First-principles data

According to r2SCAN meta-GGA, Bi diffusing by the vacancy mechanism in trigonal tantalum hemicarbide (Ta<sub>2</sub>C) [P-3m1] (Ta-site substitutional–vacancy pair, vacancy also on the Ta site) has a magnetic moment of Bi in the lowest-energy state of 0 Bohr magnetons, a defect-induced volume change upon relaxation, lowest-energy state of 3.5 Å3, a shortest Bi-Ta distance in the lowest-energy state of 2.78 Å and a shortest Bi-C distance in the lowest-energy state of 3.00 Å.